Crystal	Case	Method	Remark	Result
amorphous Ga-Zn oxide (Ga:Zn = 1:2)	O atom (neighbours Ga at 1.83 Å (which has 4 O), Zn at 1.90 Å (3 O), Zn at 2.01 Å (4 O); 2.82 Å from the defect) at an O vacancy (charge 0; the missing O was bonded to 1 Ga and 3 Zn; nearest metals Zn at 1.5 Å, Ga at 1.7 Å, Zn at 2.0 Å, Zn at 3.1 Å and Zn at 3.2 Å), 1 eV broadening, energy scale calibrated to ZnO's measured peak	LAK with a full core hole on r2SCAN geometries	such values missed their lab check; a learned potential made the glass	E_onset (O K-edge, σ = 0.25 Mb) 531.44 eV; centroid energy of the O K-edge absorption spectrum between 528 and 548 eV 538.91 eV; energy position of peak 1 of 5 in the O K-edge X-ray absorption near-edge structure 534.4 eV; O K-edge XAS peak position (peak 2 of 5) 537.5 eV; oxygen K-edge NEXAFS peak position (3rd peak out of 5) 540.5 eV; photon energy of the 4th of 5 absorption maxima at the oxygen K edge 543.3 eV
a-In-Ga-O (cation ratio In:Ga = 1:5)	O atom (neighbours Ga at 1.87 Å (which has 4 O), Ga at 1.90 Å (4 O), Ga at 2.03 Å (4 O); 2.38 Å from the defect) at an O vacancy (charge 0; the missing O was bonded to 1 In and 2 Ga; nearest metals Ga at 1.4 Å, In at 1.7 Å, Ga at 2.6 Å, Ga at 3.5 Å and Ga at 3.5 Å), spectrum broadened by 1 eV, photon energies calibrated using the experimental ZnO peak	r2SCAN with a full core hole	such values missed their lab check; a learned potential made the glass; includes a lasting rearrangement of the glass	E_onset (O K-edge, σ = 0.25 Mb) 531.68 eV; centroid energy of the O K-edge absorption spectrum between 528 and 548 eV 538.45 eV; energy position of peak 1 of 4 in the O K-edge X-ray absorption near-edge structure 533.7 eV; O K-edge XAS peak position (peak 2 of 4) 535.8 eV; oxygen K-edge NEXAFS peak position (3rd peak out of 4) 537.9 eV; photon energy of the 4th of 4 absorption maxima at the oxygen K edge 544.6 eV
a-In-Ga-O (cation ratio In:Ga = 3:1)	O atom (of a hydroxyl; neighbours In at 2.29 Å (which has 6 O), In at 2.40 Å (6 O), In at 2.44 Å (6 O); H at 0.981 Å; 0.98 Å from the defect) at interstitial H (charge +1; as a hydroxyl; nearest metals In at 2.5 Å, In at 2.7 Å, In at 2.9 Å, In at 3.2 Å and In at 3.3 Å), spectrum broadened by 1 eV, photon energies calibrated using the experimental ZnO peak	r2SCAN with a full core hole	such values missed their lab check; a learned potential made the glass	E_onset (O K-edge, σ = 0.25 Mb) 532.91 eV; centroid energy of the O K-edge absorption spectrum between 528 and 548 eV 538.81 eV; energy position of peak 1 of 2 in the O K-edge X-ray absorption near-edge structure 535.9 eV; O K-edge XAS peak position (peak 2 of 2) 539.3 eV
low-density a-InGaZnO4 (ρ = 5.53 g/cm³)	O atom (neighbours In at 2.09 Å (which has 5 O), In at 2.14 Å (4 O), In at 2.21 Å (5 O), In at 2.21 Å (6 O)), no defects, quench #7, broadening = 1 eV, energy calibrated to expt. ZnO peak	LAK with a full core hole on r2SCAN geometries	such values missed their lab check; a learned potential made the glass	E_onset (O K-edge, σ = 0.25 Mb) 531.82 eV; centroid energy of the O K-edge absorption spectrum between 528 and 548 eV 538.29 eV; energy position of peak 1 of 3 in the O K-edge X-ray absorption near-edge structure 534.0 eV; O K-edge XAS peak position (peak 2 of 3) 537.1 eV; oxygen K-edge NEXAFS peak position (3rd peak out of 3) 540.7 eV